{"formula": "FePt2Ga", "sg": "#139", "xc": "PBEsol+DMFT", "largest persistent d-electron local moment in the paramagnet [μ_B]": 2.685, "largest instantaneous d-shell moment m_inst [μ_B]": 2.844}
{"formula": "Zr6CoGa2", "sg": "#189", "xc": "r2SCAN+SOC", "electronic density of states near the Fermi level (within about 0.4 eV) [states/eV per atom]": 1.025}
{"formula": "Mn4ZrTiSe8", "sg": "P-1", "xc": "HSE06 hybrid DFT", "maximum spin magnetic moment on a single atom [μ_B]": 4.455}
{"formula": "B2 PdAl", "sg": "Pm-3m", "case": "Na substituting for Pd, 1 in 16", "xc": "DFT (PBEsol)", "electronic density of states near the Fermi level (within about 0.4 eV) [states/eV per atom]": 0.332}
{"formula": "Ti2Fe", "sg": "#139", "case": "(110) surface, 8.3 Å thick film", "xc": "rMS-RPBEl", "electronic density of states near the Fermi level (within about 0.2 eV) [states/eV per atom]": 0.817}
{"formula": "ZnVO3", "sg": "#2", "case": "(001) surface, 5.0 Å thick film", "xc": "MS1", "maximum spin magnetic moment on a single atom [μ_B]": 1.000}
{"formula": "ScSiSe3", "sg": "#148", "xc": "rMS-RPBEl", "calculated direct gap E_g,dir [eV]": 1.580}
{"formula": "Sr2Ni4AlGe3", "sg": "#115", "case": "neutral Ge vacancy (4-fold site), 30-atom simulation cell, with respect to the elemental phases", "xc": "mBEEF", "remark": "doubtful: it includes the strain energy of another functional's geometry", "defect formation energy [eV]": 2.70}
{"formula": "Sc2ZrS3", "sg": "P63/mmc", "case": "neutral S interstitial, 36-atom cell", "xc": "HISS", "electronic density of states near the Fermi level (within about 0.4 eV) [states/eV per atom]": 0.356}
{"formula": "Mg4IrZn", "sg": "I4/m", "xc": "mBEEF", "electronic density of states near the Fermi level (within about 0.4 eV) [states/eV per atom]": 0.419}
{"formula": "VPt2Se4Te2", "sg": "#12", "xc": "optB88-vdW", "electronic density of states near the Fermi level (within about 0.4 eV) [states/eV per atom]": 0.526, "electron spin polarization in an energy window around E_F [%]": 51.15, "maximum spin magnetic moment on a single atom [μ_B]": 1.791}
{"formula": "IrCo", "sg": "P-3m1", "case": "(10-11) surface, 4.4 Å film", "xc": "r2SCAN meta-GGA", "remark": "doubtful", "E_surf [J/m2]": 2.85}
{"formula": "In4GaTe3Se2", "sg": "#166", "case": "(11-20) surface, 8.4 Å thick film", "xc": "SG4", "vacuum work function [eV]": 4.27}
{"formula": "hexagonal GeSb4Te7", "case": "substitutional Se impurity at the Ge site, 1 of 4 replaced", "xc": "DFT-LDA", "remark": "doubtful", "total magnetization of the cell [μ_B]": 0.096, "maximum spin magnetic moment on a single atom [μ_B]": 0.037}
{"formula": "Cs3CdBr5", "sg": "#140", "case": "neutral Cs vacancy (10-fold site), 36 atoms/cell", "xc": "r2SCAN meta-GGA", "total magnetization of the cell [μ_B]": 1, "maximum spin magnetic moment on a single atom [μ_B]": 0.198}
{"formula": "LiMgCl2Br", "sg": "#11", "case": "(100) surface, 12.5 Å thick film", "xc": "PET-OMat-S (machine-learned potential)", "E_surf [J/m2]": 0.18}
{"formula": "RaB2SnO6", "sg": "#148", "case": "substitutional N impurity at the O site, 1 of 18 replaced", "xc": "HSE06 hybrid DFT", "unit cell dimension a [angstrom]": 5.078, "lattice parameter c [angstrom]": 18.09, "mean shortest interatomic distance from the doping site [angstrom]": 1.432, "change in average atomic volume [%]": 0.814}
{"formula": "CsAuF6", "sg": "R-3m", "case": "(11-20) surface, 4.0 Å film", "xc": "r2SCAN meta-GGA", "calculated bandgap energy [eV]": 2.85}
{"formula": "Mg4MoW3N8", "sg": "#44", "xc": "SevenNet-0 (machine-learned potential)", "Hill shear modulus [GPa]": 56.33, "VRH-averaged elastic modulus E [GPa]": 157.1, "ω_max(Γ) of the simulation cell [cm-1]": 783.0, "excess enthalpy over a mechanical mixture of P63/mmc MgMoN2 and P63/mmc MgWN2 [meV per atom]": -1.095, "Hill-averaged Poisson ratio": 0.395, "polycrystalline P-wave velocity [km/s]": 5.997}
{"formula": "FeSi", "sg": "#221", "case": "substitutional Sb impurity at the Si site, 1 of 16 replaced", "xc": "PET-MAD-S 1.6 (machine-learned potential)", "substitutional energy [eV]": 3.65}
{"formula": "TaFeGe", "sg": "#62", "xc": "PBEsol+DMFT", "largest persistent d-electron local moment in the paramagnet [μ_B]": 0.351, "largest instantaneous d-shell moment m_inst [μ_B]": 1.758, "effective mass enhancement": 1.352}
{"formula": "Ca3Ga4Al2", "sg": "#12", "xc": "HSE06 hybrid DFT", "electronic density of states near the Fermi level (within about 0.4 eV) [states/eV per atom]": 0.313}
{"formula": "YZr5Zn6", "sg": "#71", "case": "neutral Zr vacancy (site 1 of 3), 24-atom simulation cell, with respect to the elemental phases", "xc": "HSE06 hybrid DFT", "remark": "doubtful: it includes the strain energy of another functional's geometry", "defect formation energy [eV]": 1.99}
{"formula": "AgFeS2O8", "sg": "#12", "xc": "DFT (PBEsol)", "remark": "not the ground state", "calculated E_LUMO − E_HOMO [eV]": 0.120, "calculated max. energy gap near E_F [eV]": 0.513}
{"formula": "CrIr2Pd", "sg": "#166", "case": "(11-20) surface, 4.0 Å thick film", "xc": "DFT (PBEsol)", "E_surf [J/m2]": 2.89}
{"formula": "TiPd2Sn", "case": "(100) film, ~8 Å thick ({110} of the parent tetragonal lattice)", "xc": "HISS", "electronic density of states near the Fermi level (within about 0.2 eV) [states/eV per atom]": 0.670}
{"formula": "BaLaCuSe3", "sg": "Pnma", "case": "Ca substituting for La, 1 in 8", "xc": "GAM", "remark": "doubtful: it includes the strain energy of another functional's geometry", "substitutional energy [eV]": 1.61}
{"formula": "K2SCl4Br2", "sg": "I4/m", "case": "(101) surface, 22.7 Å film", "xc": "MS1", "ionization energy [eV]": 6.17}
{"formula": "IrSbAs", "sg": "P21/c", "case": "(001) surface, 11.7 Å film", "xc": "r2SCAN meta-GGA", "mean NN distance [angstrom]": 2.471, "distance between the top and bottom atomic planes of the slab [angstrom]": 9.955, "separation of the closest pair of atoms [angstrom]": 2.362}
{"formula": "bcc Cr", "case": "(311) surface, 8.9 Å thick film", "xc": "HLE17", "electronic density of states near the Fermi level (within about 0.2 eV) [states/eV per atom]": 1.059}
{"formula": "La2IrAg", "sg": "#166", "xc": "SG4", "remark": "doubtful", "electronic density of states near the Fermi level (within about 0.2 eV) [states/eV per atom]": 0.400}
{"formula": "La2Rh3AuGa4", "sg": "#115", "case": "neutral O interstitial, 30 atoms/cell", "xc": "DFT (PBEsol)", "electronic density of states near the Fermi level (within about 0.4 eV) [states/eV per atom]": 0.616}